Calculated properties

LAK on r2SCAN geometries gives an O atom (bonded to 2 Ga and 1 Zn; 3.72 Å from the defect) at interstitial H (charge -1; as H on metal; nearest metals Zn at 1.6 Å, Zn at 1.8 Å, In at 2.7 Å, Zn at 3.2 Å and Zn at 3.6 Å) in amorphous InGaZnO4 (cooled at 270 K/ps) (remark: such values missed their lab check; a learned potential made the glass; the structure isn't a minimum in HSE06; usually not the lowest form at this charge) a quadrupole coupling C_Q of ¹⁷O of 4.73 MHz.